Relaxed structures from a DFT study of a free-standing (001) film of 6 cation layers cut from monoclinic (P21/c) ZrO2; 2×1 cell, bare, doped with 1 Ca for Zr and 1 O vacancy per 54 Å² cell

They can include metastable forms, forms that only their symmetry keeps from distorting, and reference structures, such as a clean host or a free molecule. Many lattices were held, and may come from another functional. Learned potentials proposed many of the starting structures, and made any amorphous part.

A film (1 Ca, 47 O and 23 Zr atoms), relaxed in r2SCAN+rVV10:
71
Lattice="10.2594 0 0 0 5.2336 0 0 0 29.4" pbc="T T F"
O 9.263 1.516 7.003
O 4.028 4.387 7.095
O 6.887 4.357 7.072
O 1.059 4.132 7.238
Zr 8.078 0.367 8.025
Zr 5.507 3.405 8.049
Zr 0.113 2.705 8.163
Zr 2.567 4.89 8.307
O 6.723 1.77 8.608
O 1.672 1.523 8.651
O 8.992 4.006 9.168
O 3.905 3.644 9.496
O 3.88 0.97 9.631
O 9.159 1.359 9.675
O 6.36 4.095 9.821
O 1.256 3.854 9.899
Zr 2.633 2.324 10.54
Zr 7.632 2.51 10.5
Zr 10.009 5.028 10.867
Zr 4.82 5.005 10.961
O 6.384 1.169 11.349
O 1.274 1.063 11.381
O 8.431 3.946 11.833
O 3.278 3.882 11.993
O 3.705 1.312 12.246
O 8.82 1.356 12.195
O 0.551 4.202 12.677
O 5.738 4.161 12.696
Zr 7.3 0.262 13.135
Zr 2.146 0.214 13.198
Zr 9.548 2.834 13.53
Zr 4.39 2.853 13.598
O 0.91 1.623 13.983
O 6.013 1.603 13.998
O 7.989 3.966 14.497
O 2.839 3.965 14.598
O 8.417 1.3 14.782
O 3.28 1.288 14.882
O 0.092 3.605 15.376
O 5.221 3.647 15.42
Zr 1.724 2.396 15.845
Zr 6.864 2.419 15.763
Zr 9.137 5.047 16.158
Zr 3.951 5.012 16.273
O 0.528 0.96 16.586
O 5.567 1.043 16.644
O 7.528 3.969 17.136
O 2.409 3.893 17.232
O 7.984 1.41 17.358
O 2.857 1.327 17.556
O 9.933 4.266 17.98
O 4.757 4.245 18.189
Zr 6.427 0.31 18.409
Zr 1.347 0.14 18.502
Zr 8.611 2.935 18.739
Zr 3.514 2.788 19.003
O 10.239 1.621 19.13
O 5.082 1.446 19.427
O 7.095 4.06 19.759
O 7.652 1.415 19.929
O 1.973 3.887 19.855
O 2.31 1.282 20.194
O 9.505 3.743 20.576
Zr 0.618 2.308 20.858
O 4.359 3.261 21.029
Ca 4.061 0.191 21.146
Zr 6.247 2.56 21.15
Zr 8.142 5.145 21.443
O 9.797 1.046 21.945
O 6.197 0.761 21.974
O 7.392 3.581 22.397

A film (1 Ca, 47 O and 23 Zr atoms), relaxed in r2SCAN+rVV10:
71
Lattice="10.2594 0 0 0 5.2336 0 0 0 29.4" pbc="T T F"
O 9.181 1.466 6.984
O 6.825 4.324 7.003
O 3.957 4.353 7.031
O 0.998 4.065 7.183
Zr 7.985 0.325 8.003
Zr 5.439 3.374 7.975
Zr 0.034 2.664 8.128
Zr 2.495 4.841 8.251
O 1.575 1.461 8.627
O 6.636 1.742 8.572
O 8.933 3.979 9.125
O 3.847 3.597 9.433
O 3.806 0.929 9.558
O 9.065 1.332 9.661
O 6.311 4.099 9.728
O 1.198 3.82 9.845
Zr 2.565 2.28 10.482
Zr 7.542 2.491 10.461
Zr 9.946 4.989 10.824
Zr 4.761 4.974 10.889
O 6.313 1.145 11.32
O 1.199 1.037 11.358
O 8.389 3.896 11.783
O 3.235 3.843 11.923
O 3.645 1.262 12.168
O 8.752 1.293 12.198
O 0.521 4.117 12.598
O 5.725 4.069 12.567
Zr 2.096 0.158 13.137
Zr 7.226 0.208 13.104
Zr 4.356 2.805 13.515
Zr 9.507 2.787 13.485
O 0.821 1.519 13.981
O 5.93 1.51 13.989
O 7.96 3.92 14.441
O 2.821 3.907 14.517
O 3.237 1.253 14.782
O 8.323 1.257 14.811
O 0.093 3.632 15.283
O 5.251 3.672 15.256
Zr 1.692 2.336 15.779
Zr 6.781 2.376 15.757
Zr 9.062 4.964 16.096
Zr 3.946 4.984 16.194
O 0.306 1.054 16.613
O 5.522 1.091 16.698
O 7.559 3.847 17.103
O 2.365 3.865 17.088
O 2.753 1.239 17.395
O 7.946 1.261 17.489
O 9.959 4.045 17.915
O 4.889 4.184 17.901
Zr 1.31 0.042 18.242
Zr 6.368 0.127 18.399
Zr 8.716 2.719 18.738
Ca 3.499 2.868 18.97
O 0.111 1.412 19.364
O 5.04 1.24 19.628
O 7.31 3.922 19.701
O 2.337 4.715 19.866
O 7.656 1.316 20.227
O 9.751 3.612 20.651
O 4.708 3.746 20.869
Zr 3.939 0.333 21.043
O 2.547 1.87 21.22
Zr 0.608 2.029 21.178
Zr 6.217 2.539 21.263
Zr 8.418 4.928 21.342
O 9.821 0.81 22.265
O 5.314 1.13 22.283
O 7.356 3.719 22.416

A film (1 Ca, 47 O and 23 Zr atoms), relaxed in r2SCAN+rVV10:
71
Lattice="10.2594 0 0 0 5.2336 0 0 0 29.5" pbc="T T F"
O 9.196 1.529 7.021
O 3.982 4.427 7.092
O 6.842 4.376 7.058
O 1.02 4.121 7.23
Zr 8.004 0.388 8.041
Zr 5.453 3.433 8.034
Zr 0.053 2.721 8.171
Zr 2.51 4.9 8.308
O 6.645 1.791 8.628
O 1.592 1.517 8.674
O 8.946 4.038 9.165
O 3.856 3.643 9.484
O 3.809 0.974 9.644
O 9.078 1.39 9.697
O 6.318 4.144 9.797
O 1.21 3.874 9.889
Zr 2.572 2.336 10.548
Zr 7.551 2.531 10.517
Zr 9.952 5.042 10.86
Zr 4.769 5.012 10.957
O 1.201 1.092 11.406
O 6.308 1.203 11.397
O 8.394 3.951 11.831
O 3.251 3.878 11.972
O 8.756 1.349 12.221
O 3.64 1.298 12.263
O 5.735 4.109 12.645
O 0.535 4.16 12.615
Zr 2.079 0.202 13.194
Zr 7.247 0.26 13.165
Zr 9.509 2.843 13.524
Zr 4.379 2.847 13.577
O 0.834 1.581 14.036
O 5.912 1.507 14.099
O 2.852 3.975 14.545
O 7.978 3.964 14.492
O 8.357 1.321 14.812
O 3.218 1.316 14.91
O 0.15 3.731 15.274
O 5.247 3.702 15.343
Zr 1.662 2.439 15.833
Zr 6.824 2.38 15.853
Zr 9.059 5.014 16.169
Zr 4.009 5.064 16.188
O 0.353 1.16 16.699
O 5.472 1.134 16.829
O 2.494 3.949 17.139
O 7.496 3.93 17.1
O 7.91 1.22 17.385
O 2.774 1.416 17.621
O 10.008 4.201 17.874
O 4.92 4.086 17.998
Zr 1.255 0.096 18.338
Zr 6.548 0.113 18.446
Ca 8.856 2.632 18.838
Zr 3.627 2.93 18.844
O 4.816 1.233 19.568
O 0.34 1.322 19.666
O 2.438 4.347 19.747
O 7.164 3.867 19.831
O 7.511 1.143 20.147
O 4.51 3.482 20.833
O 9.822 3.66 20.971
Zr 3.921 0.2 21.095
Zr 6.214 2.434 21.201
Zr 8.27 4.815 21.438
Zr 0.523 1.968 21.491
O 2.419 1.35 21.717
O 5.462 0.823 22.15
O 9.451 0.922 22.402
O 7.245 3.516 22.479

A film (1 Ca, 47 O and 23 Zr atoms), relaxed in r2SCAN+rVV10:
71
Lattice="10.2594 0 0 0 5.2336 0 0 0 29.3" pbc="T T F"
O 8.828 1.58 7.022
O 6.523 4.431 7.022
O 3.651 4.465 7.045
O 0.684 4.148 7.183
Zr 5.128 3.493 7.995
Zr 7.644 0.441 8.056
Zr 9.962 2.774 8.148
Zr 2.172 4.938 8.258
O 1.23 1.549 8.652
O 6.287 1.849 8.655
O 8.621 4.1 9.164
O 3.538 3.689 9.437
O 3.477 1.019 9.573
O 8.721 1.456 9.694
O 6.012 4.248 9.741
O 0.899 3.937 9.833
Zr 2.237 2.378 10.479
Zr 7.2 2.587 10.534
Zr 9.613 5.083 10.848
Zr 4.446 5.078 10.91
O 0.834 1.182 11.405
O 5.959 1.286 11.47
O 2.949 3.907 11.9
O 8.079 3.982 11.854
O 3.299 1.324 12.176
O 8.443 1.343 12.187
O 0.262 4.115 12.527
O 5.48 4.086 12.517
Zr 1.683 0.271 13.145
Zr 6.981 0.244 13.169
Zr 4.058 2.897 13.433
Zr 9.247 2.821 13.555
O 0.294 1.284 14.154
O 5.4 1.316 14.233
O 2.722 4.221 14.463
O 7.779 4.04 14.569
O 7.92 1.484 14.669
O 2.825 1.598 14.738
O 5.085 3.729 15.109
O 0.095 3.622 15.174
Zr 4.122 0.263 15.693
Zr 6.583 2.548 15.781
Ca 9.373 0.242 15.872
Zr 1.667 2.864 16.039
O 5.772 0.905 16.757
O 3.096 4.17 17.036
O 0.629 1.417 17.139
O 3.254 1.549 17.281
O 8.163 1.513 17.488
O 5.988 3.653 17.573
O 0.639 3.886 17.804
Zr 1.95 0.242 18.351
Zr 6.81 0.182 18.468
Zr 4.214 3.005 18.557
Zr 9.645 2.459 18.665
O 8.278 3.986 19.11
O 5.471 1.515 19.358
O 3.122 4.358 19.617
O 0.428 0.832 19.695
O 2.9 1.729 19.822
O 8.042 1.237 20.102
O 5.593 4.189 20.116
O 0.197 3.315 20.576
Zr 4.263 0.498 20.905
Zr 6.752 2.653 20.903
Zr 9.184 4.885 20.987
Zr 1.31 1.742 21.367
O 5.566 1.578 21.983
O 7.868 3.842 21.982
O 2.795 0.699 22.194
O 10.164 0.78 22.278

A film (1 Ca, 47 O and 23 Zr atoms), relaxed in r2SCAN+rVV10:
71
Lattice="10.2594 0 0 0 5.2336 0 0 0 29.3" pbc="T T F"
O 9.132 1.485 6.996
O 6.798 4.325 7.02
O 3.924 4.36 7.058
O 0.965 4.065 7.194
Zr 7.943 0.339 8.022
Zr 5.407 3.385 7.998
Zr 10.242 2.68 8.144
Zr 2.454 4.846 8.275
O 6.588 1.744 8.605
O 1.498 1.455 8.688
O 8.898 3.998 9.156
O 3.81 3.593 9.459
O 3.744 0.93 9.579
O 9.022 1.354 9.659
O 6.279 4.117 9.743
O 1.177 3.854 9.85
Zr 2.505 2.288 10.499
Zr 7.506 2.491 10.492
Zr 4.719 4.979 10.907
Zr 9.9 5.008 10.854
O 6.263 1.156 11.358
O 1.113 1.107 11.47
O 8.354 3.898 11.832
O 3.191 3.85 11.94
O 3.578 1.256 12.179
O 8.731 1.275 12.157
O 5.708 4.026 12.54
O 0.52 4.066 12.546
Zr 7.225 0.184 13.1
Zr 2.007 0.157 13.168
Zr 4.31 2.809 13.482
Zr 9.472 2.789 13.555
O 5.804 1.422 14.021
O 0.653 1.284 14.277
O 2.841 3.948 14.53
O 7.924 3.935 14.52
O 8.216 1.367 14.632
O 3.172 1.314 14.762
O 0.217 3.621 15.145
O 5.26 3.71 15.195
Zr 6.759 2.376 15.594
Zr 1.695 2.475 15.797
Ca 9.402 0.094 15.989
Zr 4.018 5.09 16.107
O 5.555 1.105 16.662
O 2.521 3.992 17.144
O 0.358 1.656 17.214
O 2.937 1.362 17.373
O 7.852 1.671 17.399
O 5.07 4.166 17.823
O 10.127 4.211 17.902
Zr 1.425 0.26 18.422
Zr 6.423 0.418 18.453
Zr 9.22 2.636 18.698
Zr 3.629 3.019 18.775
O 7.634 4.07 19.144
O 4.979 1.492 19.443
O 10.17 0.966 19.743
O 2.461 4.376 19.753
O 2.365 1.727 19.916
O 7.547 1.358 20.078
O 4.778 3.951 20.509
O 9.933 3.431 20.616
Zr 3.716 0.461 21.041
Zr 8.63 4.976 21.005
Zr 6.202 2.637 21.07
Zr 0.776 1.829 21.425
O 7.357 3.904 22.026
O 5.152 1.379 22.098
O 2.25 0.799 22.304
O 9.595 0.877 22.303

A film (1 Ca, 47 O and 23 Zr atoms), relaxed in r2SCAN+rVV10:
71
Lattice="10.2594 0 0 0 5.2336 0 0 0 29.3" pbc="T T F"
O 6.509 4.501 7.004
O 8.786 1.62 7.099
O 3.612 4.545 7.071
O 0.687 4.12 7.243
Zr 5.108 3.564 7.965
Zr 7.574 0.49 8.125
Zr 9.901 2.806 8.231
Zr 2.138 4.962 8.312
O 6.225 1.929 8.688
O 1.117 1.527 8.808
O 8.619 4.198 9.186
O 3.52 3.689 9.461
O 3.425 1.031 9.586
O 6 4.36 9.67
O 8.644 1.542 9.773
O 0.886 3.989 9.924
Zr 2.214 2.399 10.526
Zr 7.093 2.683 10.585
Zr 4.433 5.098 10.908
Zr 9.609 5.185 10.885
O 5.947 1.253 11.446
O 0.79 1.301 11.572
O 8.143 4.016 11.834
O 2.96 3.961 11.969
O 3.303 1.341 12.154
O 8.384 1.396 12.244
O 5.573 3.945 12.359
O 0.265 4.208 12.635
Zr 1.793 0.254 13.176
Zr 6.909 0.261 13.188
Zr 4.121 2.871 13.492
Zr 9.23 2.862 13.505
O 5.359 1.217 14.157
O 0.324 1.317 14.32
O 2.606 4.084 14.509
O 7.956 4.201 14.504
O 2.857 1.501 14.74
O 8.04 1.497 14.695
O 5.111 3.803 14.991
O 10.245 3.696 15.362
Zr 4.167 0.167 15.747
Zr 9.355 0.297 15.662
Ca 6.646 2.592 15.981
Zr 1.677 2.733 16.058
O 5.714 0.742 16.862
O 0.56 1.088 16.982
O 3.084 4.02 17.045
O 3.112 1.425 17.328
O 8.304 0.977 17.404
O 0.722 3.484 17.895
O 5.759 3.523 17.892
Zr 1.919 0.006 18.37
Zr 6.747 5.216 18.453
Zr 9.609 2.191 18.682
Zr 4.102 2.72 18.713
O 8.222 3.672 19.022
O 5.332 1.105 19.503
O 0.318 0.527 19.65
O 2.937 4.071 19.669
O 2.776 1.381 19.905
O 7.918 0.934 20.075
O 5.229 3.609 20.529
O 0.076 2.981 20.576
Zr 9.04 4.541 20.944
Zr 4.125 0.089 21.048
Zr 6.577 2.206 21.089
Zr 1.181 1.402 21.381
O 7.78 3.483 21.978
O 10.009 0.428 22.242
O 5.529 1.006 22.162
O 2.636 0.401 22.296

A film (1 Ca, 47 O and 23 Zr atoms), relaxed in r2SCAN+rVV10:
71
Lattice="10.2594 0 0 0 5.2336 0 0 0 29.3" pbc="T T F"
O 6.64 4.512 7.017
O 8.921 1.684 7.154
O 3.749 4.714 7.206
O 1.004 3.852 7.342
Zr 5.215 3.619 7.983
Zr 7.656 0.562 8.125
Zr 10 2.804 8.386
Zr 2.244 4.914 8.466
O 6.231 1.933 8.724
O 8.878 4.414 9.077
O 0.934 1.287 9.283
O 3.594 3.635 9.528
O 3.43 1 9.719
O 6.088 4.374 9.687
O 8.628 1.691 9.796
O 1.018 3.939 10.045
Zr 7.043 2.67 10.658
Zr 9.827 0.163 10.79
Zr 2.342 2.4 10.762
Zr 4.511 5.075 10.988
O 6.063 1.128 11.487
O 8.301 4.014 11.662
O 0.778 1.76 12.026
O 3.202 3.846 12.086
O 3.543 1.318 12.241
O 8.44 1.397 12.218
O 5.788 3.83 12.374
O 0.221 4.516 12.541
Zr 7.184 0.096 13.128
Zr 9.568 2.882 13.121
Ca 2.021 0.087 13.388
Zr 4.397 2.726 13.552
O 5.91 1.343 14.144
O 8.1 3.811 14.37
O 3.078 3.855 14.72
O 8.478 1.105 14.797
O 3.229 1.333 14.925
O 0.317 3.392 15.003
O 5.544 3.741 15.183
Zr 7.043 2.334 15.715
Zr 1.942 2.54 15.973
Zr 9.321 4.836 15.997
Zr 4.267 5.059 16.111
O 0.686 0.863 16.425
O 5.741 1.155 16.78
O 7.895 3.764 17.027
O 2.753 3.994 17.202
O 8.227 1.173 17.463
O 3.018 1.412 17.484
O 0.147 3.814 17.766
O 5.161 4.134 17.886
Zr 1.549 0.182 18.367
Zr 6.613 0.216 18.464
Zr 9.015 2.665 18.723
Zr 3.781 2.935 18.858
O 0.002 1.037 19.472
O 5.119 1.373 19.484
O 7.527 3.85 19.56
O 2.502 4.286 19.75
O 2.477 1.606 19.899
O 7.645 1.209 20.14
O 9.956 3.425 20.603
O 4.771 3.764 20.661
Zr 3.802 0.369 21.076
Zr 6.292 2.517 21.157
Zr 8.616 4.84 21.207
Zr 0.874 1.809 21.264
O 5.298 1.169 22.136
O 9.752 0.84 22.224
O 2.33 0.854 22.283
O 7.436 3.72 22.261

A film (1 Ca, 47 O and 23 Zr atoms), relaxed in r2SCAN+rVV10:
71
Lattice="10.2594 0 0 0 5.2336 0 0 0 29.4" pbc="T T F"
O 5.948 4.872 7.021
O 8.329 1.873 7.225
O 3.183 0.119 7.382
O 0.348 4.204 7.386
Zr 4.502 3.975 7.998
Zr 6.972 0.847 8.179
Zr 9.395 3.063 8.391
Zr 1.619 5.211 8.555
O 5.716 2.387 8.707
O 8.054 4.501 9.141
O 0.33 1.576 9.292
O 2.777 3.62 9.271
O 5.403 4.827 9.663
O 8.021 1.837 9.943
O 0.306 4.148 10.031
O 2.702 1.059 10.213
Zr 6.632 3.274 10.539
Zr 9.248 0.395 10.85
Zr 1.609 2.729 10.838
Zr 4.181 0.272 11.246
O 5.411 1.903 11.522
O 8.089 4.18 11.74
O 0.605 1.121 12.015
O 3.07 3.816 11.969
O 5.663 4.312 12.278
O 0.571 3.645 12.53
O 8.367 1.335 12.554
O 3.42 1.009 13.081
Zr 4.656 2.752 13.371
Zr 1.828 4.9 13.525
Zr 7.247 5.086 13.534
Zr 9.799 2.299 13.668
O 5.891 1.31 14.292
O 8.439 3.712 14.475
O 1.114 1.339 14.613
O 3.15 3.59 14.587
O 5.901 3.789 14.748
O 8.514 1.049 15.106
O 0.664 3.956 15.094
Zr 6.979 2.434 15.92
Ca 4.584 5.124 15.946
Zr 1.829 2.656 16.244
Zr 9.495 4.891 16.317
O 6.26 0.916 16.956
O 8.528 3.237 17.006
O 0.64 1.178 17.169
O 3.26 1.42 17.22
O 3.108 3.977 17.22
O 5.792 3.579 17.527
O 0.646 3.712 17.759
O 8.598 0.6 17.917
Zr 2.031 0.07 18.426
Zr 9.571 2.268 18.728
Zr 4.215 2.808 18.679
Zr 6.826 5.072 18.656
O 5.462 1.257 19.442
O 8.083 3.493 19.51
O 3.07 4.128 19.747
O 0.425 0.573 19.76
O 2.897 1.488 19.831
O 5.541 3.899 20.229
O 7.941 0.851 20.353
O 0.197 3.082 20.56
Zr 4.262 0.265 20.995
Zr 6.776 2.396 21.073
Zr 9.157 4.595 21.165
Zr 1.271 1.495 21.396
O 5.527 1.31 22.106
O 2.769 0.51 22.241
O 7.909 3.515 22.219
O 10.158 0.555 22.379
